## (0001)-oriented trigonal Fe2Co3Si surface (space group No. 164)
r²SCAN results
surface energy: 2.63 J m-2